Computed values

Within r²SCAN, an O atom (bonded to 3 In and 1 Zn; 3.77 Å from the defect) at an O vacancy holding one H (charge -1; as H on metal; the missing O was bonded to 2 In and 2 Zn; nearest metals In at 2.0 Å, Zn at 2.0 Å, In at 2.5 Å, Zn at 2.8 Å and Ga at 3.6 Å) in amorphous InGaZnO4 (remark: such values missed their lab check; a learned potential made the glass; it may ionize in a larger cell; metals trap two of the electrons, and in HSE06 such forms are almost never as stable as charge +1; the sign means little, as η is near 1) is found to have a quadrupole coupling C_Q of ¹⁷O of -2.39 MHz and a field-gradient asymmetry η of 0.90. Within HSE06 on r2SCAN geometries, an O atom (bonded to 2 In and 1 Zn; 3.33 Å from the defect) at an O vacancy (charge +2; the missing O was bonded to 1 In, 2 Ga and 1 Zn; nearest metals Zn at 2.0 Å, In at 2.1 Å, Ga at 2.2 Å, Ga at 2.3 Å and In at 3.7 Å) in amorphous 3:1:2 indium-gallium-zinc oxide (remark: such values missed their lab check; a learned potential made the glass; includes a lasting rearrangement of the glass) is found to have a quadrupole coupling C_Q of ¹⁷O of 5.83 MHz. An O atom (bonded to 3 In and 1 Zn at 2.11 to 2.14 Å) in amorphous 5:1:6 indium-gallium-zinc oxide (quenched structure 4, no defects) was studied in HSE06 on r2SCAN geometries (remark: such values missed their lab check; a learned potential made the glass), where its quadrupole coupling C_Q of ¹⁷O equals -3.90 MHz. Within LAK on r2SCAN geometries, an O atom (bonded to 2 In and 2 Zn at 1.94 to 2.21 Å) in amorphous 2:1:2 indium-gallium-zinc oxide (quenched structure 4, no defects) (remark: such values missed their lab check; a learned potential made the glass; the sign means little, as η is near 1) is found to have a quadrupole coupling C_Q of ¹⁷O of 2.13 MHz. An O atom (bonded to 1 In, 1 Ga and 2 Zn at 1.90 to 2.48 Å) in amorphous 1:1:2 indium-gallium-zinc oxide (quenched structure 5, no defects) was studied in r²SCAN (remark: such values missed their lab check; a learned potential made the glass), where its quadrupole coupling C_Q of ¹⁷O equals 2.94 MHz and its field-gradient asymmetry η equals 0.69. An O atom (bonded to 3 Zn at 1.90 to 1.94 Å) (the lower in coupling of 2 such) in amorphous Ga-Zn mixed oxide with a molar Ga-to-Zn ratio of 1:5 (quenched structure 1, no defects) was studied in r2SCAN with semicore states (remark: such values missed their lab check; a learned potential made the glass; the sign means little, as η is near 1), where its quadrupole coupling C_Q of ¹⁷O equals -2.36 MHz. Within HSE06 on r2SCAN geometries, an O atom (bonded to 1 Ga and 2 Zn; 3.91 Å from the defect) at interstitial H (charge -1; as H on metal; nearest metals Zn at 1.6 Å, Zn at 1.7 Å, Zn at 2.4 Å, Zn at 2.8 Å and Ga at 3.5 Å) in amorphous Ga-Zn mixed oxide with a molar Ga-to-Zn ratio of 2:1 (remark: such values missed their lab check; a learned potential made the glass; usually not the lowest form at this charge; includes a lasting rearrangement of the glass) is found to have a quadrupole coupling C_Q of ¹⁷O of -3.77 MHz. An O atom (bonded to 4 In; 3.41 Å from the defect) at interstitial H (charge -1; as a hydroxyl; nearest metals In at 2.6 Å, In at 2.7 Å, In at 2.7 Å, In at 3.2 Å and In at 3.2 Å) in amorphous In2O3 was studied in HSE06 on r2SCAN geometries (remark: such values missed their lab check; a learned potential made the glass; it may ionize in a larger cell; metals trap two of the electrons, and in HSE06 such forms are almost never as stable as charge +1; includes a lasting rearrangement of the glass; the sign means little, as η is near 1), where its quadrupole coupling C_Q of ¹⁷O equals 1.91 MHz. An O atom (bonded to 1 In and 2 Zn; to 1 In and 3 Zn without the defect; 3.30 Å from the defect) at an O vacancy (charge +2; the missing O was bonded to 2 In and 1 Ga; nearest metals Ga at 2.0 Å, Ga at 2.4 Å, In at 2.4 Å, In at 3.0 Å and Ga at 3.0 Å) in amorphous In-Ga-Zn oxide (In:Ga:Zn = 1:3:2) was studied in r²SCAN (remark: such values missed their lab check; a learned potential made the glass; includes a lasting rearrangement of the glass), where its quadrupole coupling C_Q of ¹⁷O equals 3.06 MHz and its field-gradient asymmetry η equals 0.26. Within r²SCAN, an O atom (bonded to 1 In and 3 Zn; 2.90 Å from the defect) at an O vacancy holding one H (charge -1; as H on metal; the missing O was bonded to 2 In and 2 Zn; nearest metals Zn at 1.9 Å, In at 1.9 Å, Zn at 2.3 Å, In at 2.6 Å and Zn at 3.7 Å) in amorphous 2:1:3 indium-gallium-zinc oxide (remark: such values missed their lab check; a learned potential made the glass; it may ionize in a larger cell; metals trap two of the electrons, and in HSE06 such forms are almost never as stable as charge +1) is found to have a quadrupole coupling C_Q of ¹⁷O of -2.98 MHz and a field-gradient asymmetry η of 0.28. Within r²SCAN, an O atom (bonded to 2 Ga and 2 Zn; 2.94 Å from the defect) at interstitial H (charge -1; as H on metal; nearest metals Zn at 1.6 Å, Zn at 1.7 Å, Ga at 2.3 Å, Zn at 2.8 Å and In at 3.1 Å) in amorphous 1:3:6 indium-gallium-zinc oxide (remark: such values missed their lab check; a learned potential made the glass; usually not the lowest form at this charge) is found to have a quadrupole coupling C_Q of ¹⁷O of 2.95 MHz and a field-gradient asymmetry η of 0.58. Within HSE06 on r2SCAN geometries, an O atom (bonded to 4 In at 2.13 to 2.27 Å) in amorphous In-Zn mixed oxide with a molar In-to-Zn ratio of 5:1 (quenched structure 1, no defects) (remark: such values missed their lab check; a learned potential made the glass) is found to have a quadrupole coupling C_Q of ¹⁷O of 5.02 MHz. Within r²SCAN, an O atom (bonded to 2 In, 1 Ga and 1 Zn; 3.08 Å from the defect) at interstitial H (charge -1; as H on metal; nearest metals In at 1.8 Å, Zn at 1.8 Å, Ga at 2.8 Å, In at 2.9 Å and Zn at 3.0 Å) in amorphous 4:2:3 indium-gallium-zinc oxide (remark: such values missed their lab check; a learned potential made the glass; usually not the lowest form at this charge) is found to have a quadrupole coupling C_Q of ¹⁷O of 2.33 MHz and a field-gradient asymmetry η of 0.20. An O atom (bonded to 2 In, 1 Ga and 1 Zn; 2.88 Å from the defect) at interstitial H (charge -1; as H on metal; nearest metals Zn at 1.7 Å, In at 1.9 Å, Zn at 2.5 Å, In at 2.9 Å and Zn at 3.2 Å) in amorphous 1:1:4 indium-gallium-zinc oxide was studied in HSE06 on r2SCAN geometries (remark: such values missed their lab check; a learned potential made the glass; usually not the lowest form at this charge), where its quadrupole coupling C_Q of ¹⁷O equals -2.71 MHz. Within LAK on r2SCAN geometries, an O atom (bonded to 3 Ga at 1.85 to 1.92 Å) in amorphous In-Ga oxide (In:Ga = 1:5) (defect-free, quenched sample 2) (remark: such values missed their lab check; a learned potential made the glass) is found to have a quadrupole coupling C_Q of ¹⁷O of 3.79 MHz. Within LAK on r2SCAN geometries, an O atom (bonded to 2 In and 1 Ga; 3.99 Å from the defect) at an O vacancy (charge 0; the missing O was bonded to 2 In and 2 Ga; nearest metals Ga at 1.5 Å, In at 1.9 Å, In at 2.3 Å, Ga at 2.5 Å and Ga at 3.4 Å) in amorphous In-Ga oxide (In:Ga = 1:2) (remark: such values missed their lab check; a learned potential made the glass) is found to have a quadrupole coupling C_Q of ¹⁷O of 4.41 MHz. An O atom (bonded to 1 In and 4 Zn at 2.00 to 2.47 Å) in amorphous In-Zn oxide (In:Zn = 1:3) (defect-free, quenched sample 3) was studied in r2SCAN with semicore states (remark: such values missed their lab check; a learned potential made the glass), where its quadrupole coupling C_Q of ¹⁷O equals 1.82 MHz. Within r²SCAN, an O atom (bonded to 4 In; 2.93 Å from the defect) at interstitial H (charge -1; as a hydroxyl; nearest metals Zn at 2.3 Å, Ga at 2.4 Å, In at 2.6 Å, In at 2.6 Å and In at 2.9 Å) in amorphous 10:1:1 indium-gallium-zinc oxide (remark: such values missed their lab check; a learned potential made the glass; it may ionize in a larger cell; metals trap two of the electrons, and in HSE06 such forms are almost never as stable as charge +1; includes a lasting rearrangement of the glass) is found to have a quadrupole coupling C_Q of ¹⁷O of -1.69 MHz and a field-gradient asymmetry η of 0.36. An O atom (bonded to 1 In, 1 Ga and 2 Zn; 2.79 Å from the defect) at an O vacancy (charge 0; the missing O was bonded to 3 Ga; nearest metals Ga at 1.6 Å, Ga at 1.8 Å, Ga at 2.4 Å, Zn at 2.7 Å and Ga at 3.5 Å) in amorphous 1:2:1 indium-gallium-zinc oxide was studied in HSE06 on r2SCAN geometries (remark: such values missed their lab check; a learned potential made the glass), where its quadrupole coupling C_Q of ¹⁷O equals -3.61 MHz. Within HSE06 on r2SCAN geometries, an O atom (bonded to 3 In and 1 Zn at 1.98 to 2.46 Å) in amorphous In-Ga-Zn oxide (In:Ga:Zn = 3:1:1) (defect-free, quenched sample 3) (remark: such values missed their lab check; a learned potential made the glass) is found to have a quadrupole coupling C_Q of ¹⁷O of 2.94 MHz.